Li2NbVO4 [P63/mmc] / DFT (r2SCAN) / E_f -2.58 eV/atom
LiPt₂Zn intermetallic [#139] / r2SCAN+rVV10 / E_f -0.60 eV/atom